aqueous F⁻-assisted H$_{2}$O$_{2}$ oxidation of the Si-Si bond of SiHF$_{2}$-SiH$_{3}$, a cluster model for silicon, 3 additional explicit water molecules, 1 M preassociated etchant, stepwise oxidation
functional: ωB97M-V/C-PCM//B3LYP-D4
remark: this method missed its lab check; no saddle was found, so a constrained structure stands in for it
ΔG‡(TS1) vs. separated reactants (Si–O formation, 25 °C): 16.7 kJ/mol